Calculated properties

1. TiW (space group Pm-3m), +0.5% biaxial strain in the (001) plane: PBEsol volume 15.5 A^3/atom
2. AsNbPTa (space group Imm2): PBE cell parameter a 3.375 angstrom, lattice parameter b 3.432 angstrom, c-axis lattice parameter 11.58 angstrom, volumetric mass density 9.398 g/cm^3, average nearest-neighbour interatomic distance 2.562 angstrom, shortest Ta–neighbor distance in the first coordination shell 2.570 angstrom
3. AuCu6 (space group R-3m), -1.5% axial strain in the [0001] direction: LDA (VWN) D(E) averaged from about 0.2 eV below to about 0.2 eV above EF 0.300 states/eV per atom
4. MoSiC2 (space group P-4m2), +1% biaxial strain in the (001) plane: PBE volume 12.0 A^3/atom
5. BeZnS2 (space group R3m), +2% biaxial strain in the (0001) plane: PBEsol (remark: without LO-TO splitting) highest-frequency Γ mode without LO–TO splitting 570 cm-1
6. GeN2Sn (space group P-6m2): rev-vdW-DF2 volume 15.9 A^3/atom
7. Sr4HgCdGe2 (space group R-3m), -3% biaxial strain in the (11-20) plane, other dimensions held: PBEsol energy relative to the unstrained structure 16.51 meV atom⁻¹, average in-plane normal stress (+ tensile, − compressive) -3.230 GPa
8. Pt2GeSi (space group Pmn21): PBE D(E) averaged from about 0.2 eV below to about 0.2 eV above EF 0.233 states/eV per atom
9. Nb4Se3 (space group R-3m): GFN1-xTB (tight binding) volume 18.7 A^3/atom
10. VOBr (vanadium(III) oxybromide), sheet: WC D(E) averaged from about 0.2 eV below to about 0.2 eV above EF 0.775 states/eV per atom, near-EF spin polarization 99.81 %, maximum atom-resolved spin moment 1.795 Bohr magnetons
11. Br4RbTl (space group P21/c): MS2 calculated band gap 1.25 eV
12. O6Si2Zr (space group C222), -1% axial strain in the [100] direction: PBE CBM effective mass 0.66 m_0
13. NbWTe4, sheet, -1.5% biaxial strain in its plane: r²SCAN D(E) averaged from about 0.2 eV below to about 0.2 eV above EF 0.566 states/eV per atom, energy relative to the unstrained structure 4.671 meV atom⁻¹, average in-plane stress σ2D (+ tensile, − compressive) -1.408 N/m
14. Hf4CN2 (space group I4/mmm): PBE (remark: doubtful: it includes the strain energy of another functional's geometry) ΔE vs. I-4m2 order -28.63 meV atom⁻¹
15. S5Sn2Te3Ti2 (space group Pm): LDA (remark: doubtful: it includes the strain energy of another functional's geometry) ΔEf -0.71 eV per atom
16. Mg2Zn2TeSe3 (space group Fmm2), -1.5% biaxial strain in the (001) plane: SevenNet-0 (machine-learned potential) energy relative to the unstrained structure 1.918 meV atom⁻¹, average in-plane normal stress (+ tensile, − compressive) -0.779 GPa